First-principles data

With PBEsol, we obtain for ordered K0.5Li0.5NbO3 in R3 a density of 3.635 g/cm³, a mean distance to the nearest neighbour of 1.980 Å, a lattice constant a of 5.301 Å, a lattice constant c of 18.46 Å, a mean distance from Li to its 6 nearest neighbours of 2.466 Å and a mean distance from K to its 6 nearest neighbours of 2.734 Å. Calculations on ordered Al0.25In0.75P in Cmce with r2SCAN yield a density of 5.143 g/cm³, a mean distance to the nearest neighbour of 2.599 Å, a lattice constant a of 7.575 Å, a lattice constant b of 13.09 Å, a lattice constant c of 6.452 Å and a mean distance from Al to its 6 nearest neighbours of 2.621 Å. Calculations on TiRuTaVO8 in Imm2 with PBEsol yield a density of 6.670 g/cm³, a lattice constant a of 6.582 Å, a lattice constant b of 6.589 Å, a lattice constant c of 5.842 Å, a mean distance from Ti to its 6 nearest neighbours of 1.952 Å and a mean distance from Ru to its 6 nearest neighbours of 2.010 Å. Calculations on NiPt7Al4 in Pm with r2SCAN yield a density of 14.91 g/cm³, a mean distance to the nearest neighbour of 2.533 Å, a lattice constant a of 5.343 Å, a lattice constant b of 4.047 Å, a lattice constant c of 7.892 Å and a β of the conventional cell of 90.25 °. Calculations on Ag6AsPO8 in R3 with r2SCAN yield a density of 6.495 g/cm³, a mean distance to the nearest neighbour of 1.860 Å, a lattice constant a of 8.592 Å, a lattice constant c of 10.57 Å, a mean distance from P to its 4 nearest neighbours of 1.552 Å and a mean distance from As to its 4 nearest neighbours of 1.709 Å. Calculations on Hf8Ru2CoRh in I4/mmm with r2SCAN yield a density of 13.57 g/cm³, a mean distance to the nearest neighbour of 2.793 Å, a lattice constant a of 4.569 Å, a lattice constant c of 21.00 Å, a mean distance from Rh to its 8 nearest neighbours of 2.794 Å and a mean distance from Co to its 8 nearest neighbours of 2.794 Å. Calculations on Fe2Co5Ni4Pd in C2/m with PBEsol yield a density of 9.454 g/cm³, a mean distance to the nearest neighbour of 2.422 Å, a lattice constant a of 10.49 Å, a lattice constant b of 3.547 Å, a lattice constant c of 7.860 Å and a β of the conventional cell of 116.1 °. Calculations on Sc4CSe2S in I-4m2 with r2SCAN yield a density of 4.401 g/cm³, a mean distance to the nearest neighbour of 2.447 Å, a lattice constant a of 5.235 Å, a lattice constant c of 10.52 Å, a mean distance from S to its 6 nearest neighbours of 2.625 Å and a mean distance from Se to its 6 nearest neighbours of 2.715 Å. Calculations on Hf2TeSeH2I2 in Pm with HSE06+D3 yield a density of 7.887 g/cm³, a mean distance to the nearest neighbour of 2.469 Å, a mean distance from Te to its 6 nearest neighbours of 2.883 Å and a mean distance from Se to its 6 nearest neighbours of 2.719 Å. With r2SCAN, we obtain for Ta3WCo6 in P1 a density of 13.88 g/cm³, a mean distance to the nearest neighbour of 2.387 Å, a lattice constant a of 4.917 Å, a lattice constant b of 4.926 Å, a lattice constant c of 6.447 Å and a mean distance from Ta to its 8 nearest neighbours of 2.601 Å. Calculations on Ti3VO8 in C222 with r2SCAN yield a density of 3.947 g/cm³, a mean distance to the nearest neighbour of 1.925 Å, a lattice constant a of 5.371 Å, a lattice constant b of 9.414 Å, a lattice constant c of 5.368 Å and a mean distance from Ti to its 6 nearest neighbours of 1.952 Å. With PBEsol, we obtain for K2Na2Ag2SbBi in Pm a density of 4.596 g/cm³, a mean distance to the nearest neighbour of 3.055 Å, a lattice constant a of 6.407 Å, a lattice constant b of 6.002 Å, a lattice constant c of 6.449 Å and a β of the conventional cell of 102.3 °.